* YNi4GeSi (Pnma): GGA-PBE net spin moment 0.00 μ_B/atom
* CuV2O6 (P-1), biaxially strained by +1.5% in the (010) plane, cell otherwise fixed: GGA-PBEsol net spin moment 0.11 μ_B/atom